DFT results

With r²SCANh, we obtain for MgAs3P (Pc) a median energy of optical transitions of 4.635 eV.

With HSE06 hybrid DFT, we obtain for Ti5Hf2C2N5 (P-1) a density of states within about 0.4 eV of the Fermi energy of 0.247 states/eV per atom.

With DFT (PBEsol), we obtain for the (010) face of PtNiCu6 (C2/m) (7.3 Å film) (remark: doubtful) a density of states within about 0.2 eV of the Fermi energy of 0.536 states/eV per atom.

Calculations on the point defect Te_Sb× in a sheet of MnSbTe (36-atom cell) with DFT (PBEsol) yield a density of states within about 0.4 eV of the Fermi energy of 0.561 states/eV per atom, a spin polarisation near the Fermi level of -14.50 %, a total spin magnetic moment of the cell of 28.65 Bohr magnetons and a largest local magnetic moment (spin contribution) of 2.626 Bohr magnetons.

Calculations on Li2TlCl3 (Immm) with mBEEF (remark: doubtful: it includes the strain energy of another functional's geometry) yield a ΔE_f of -1.8 eV per atom.

Calculations on a neutral Cd vacancy (next to 2 F and 4 O) in Cd5B3O9F (Cm) (36-atom cell) with EV93 yield a total spin magnetic moment of the cell of 1.999 Bohr magnetons and a largest local magnetic moment (spin contribution) of 0.238 Bohr magnetons.

With HSE12, we obtain for the point defect Pd_Rh in RhIn2 (P4/mmm) (1 in 8) a density of states within about 0.4 eV of the Fermi energy of 0.356 states/eV per atom.

With SevenNet-l3i5 (machine-learned potential), we obtain for the point defect Ta_Ti in ScHfTi2Sb2 (I4mm) (1 in 10) a ΔE_sub of 0.7 eV.